First-principles data

MACE-MPA-0 (machine-learned potential) run on hexagonal SrCuN (P63/mmc, no. 194) finished: lowest zone-centre optic mode frequency (negative when imaginary) = 83.66 cm⁻¹
MACE-MPA-0 (machine-learned potential) run on cubic CuCo4AlSe8 (F-43m, no. 216), uniaxial strain ∥ [111]: -0.5% finished: mean atomic volume = 18.5 Å3/atom
PBE+D3(BJ) run on CaF2 (Fm-3m), +1% uniaxial strain along [001] finished: computed energy gap = 7.19 eV; vs experimental value: unstrained CaF2 (Fm-3m): band gap 12.0 eV (approximate value)
HSE06@PBE run on trigonal InGaP2 (P3m1, no. 156), -2.25% biaxial strain parallel to (10-10), zero out-of-plane strain finished: computed energy gap = 1.45 eV; vs experimental value: InGaP2 (phase not stated): band gap 1.83 eV (p-type)
PET-OMat-S (machine-learned potential) run on tetragonal Cr3P (I-42m, no. 121), (110)-plane biaxial strain: -1% finished: strain energy Es = 2.975 meV/atom, direction-averaged in-plane stress σip (positive for tension) = -4.334 GPa
PBEsol run on trigonal GeSiC2 (P3m1, no. 156), +2% biaxial strain parallel to (0001), zero out-of-plane strain finished: average nearest-neighbor distance ⟨dNN⟩ = 1.933 Å, smallest first-neighbour distance of germanium = 1.973 Å, longest Ge–X distance (X = first-shell neighbor) = 2.005 Å
GW (G₀W₀@PBE) run on tetragonal YBi2O4Cl (P4/mmm, no. 123) finished: computed minimum direct energy gap = 2.399 eV
r²SCAN run on monoclinic Y5Al3N8 (C2/m, no. 12) finished: electron effective mass m* = 0.34 m_0
PBE+U run on orthorhombic Fe3B2O6 (Pnnm, no. 58) finished: largest on-site spin moment = 3.750 μ_B
PBE run on tetragonal BaCaSn2O6 (P4/mmm, no. 123) finished: electron effective mass m* = 0.17 m_0
SevenNet-l3i5 (machine-learned potential) run on cubic GaY3N4 (P-43m, no. 215) (remark: without LO-TO splitting) finished: highest Γ-point phonon frequency = 574 cm⁻¹
r²SCAN run on hexagonal IrPb (P6/mmm, no. 191) finished: E_form = 0.24 eV/atom
HSE06@PBE run on trigonal MgZnSe2 (P3m1, no. 156), P3m1 ordered phase, 25% dissimilar pairs finished: computed energy gap = 2.78 eV
GW (G₀W₀@PBEsol) run on trigonal Al2PAs (P3m1, no. 156), at p = 1.5 GPa finished: computed minimum direct energy gap = 2.594 eV
r²SCAN run on hexagonal cesium magnesium iodide (CsMgI3) (P63/mmc, no. 194) finished: computed energy gap = 3.72 eV; vs experimental value: band gap 4.8 eV (CsNiCl3 type, approximate value)
PET-OMat-S (machine-learned potential) run on rhombohedral Mg2CdZn5Te8 (R3m, no. 160) finished: compression modulus = 39 GPa
PBE run on tetragonal WSiAs (P4/nmm, no. 129) finished: E_form = -0.07 eV/atom
PBEsol run on TaNbO5 (P21/m), +2.25% shear strain between [001] and [010] finished: average nearest-neighbor distance ⟨dNN⟩ = 1.886 Å, smallest first-neighbour distance of oxygen = 1.799 Å, longest O–X distance (X = first-shell neighbor) = 2.193 Å
PBE run on HfSi2Ge3 (Cm) finished: ρ_calc = 5.966 g/cc, average nearest-neighbor distance ⟨dNN⟩ = 2.454 Å, lattice parameter a = 6.559 Å, unit-cell parameter b = 10.67 Å, c lattice constant = 7.602 Å, conventional unit cell angle β = 108.8 degrees
PBE run on monoclinic Zr2CN (C2/m, no. 12), (001)-plane biaxial strain: +2.4% finished: mean atomic volume = 13.1 Å3/atom
PET-OMAD-S (machine-learned potential) run on trigonal Sc2GaN3 (P-3m1, no. 164), +1% biaxial strain parallel to (0001), zero out-of-plane strain finished: strain energy Es = 3.291 meV/atom, direction-averaged in-plane stress σip (positive for tension) = 4.866 GPa
MACE-MPA-0 (machine-learned potential) run on monoclinic Y2GeHfO7 (Cm, no. 8) finished: Hill shear modulus = 35.90 GPa, E_Hill = 97.15 GPa, polycrystalline Poisson's ratio ν (Hill average) = 0.353, aggregate compressional wave velocity VP = 5.482 km/s, aggregate shear-wave velocity VS = 2.614 km/s, Debye temperature derived from elastic moduli = 350.8 K
LDA run on trigonal Zr2MoN3 (P-3m1, no. 164) finished: mean density of states in a window of roughly ±0.2 eV centred on EF = 0.520 states/eV per atom
PBE run on NbWS4, freestanding sheet finished: mean density of states in a window of roughly ±0.2 eV centred on EF = 0.446 states/eV per atom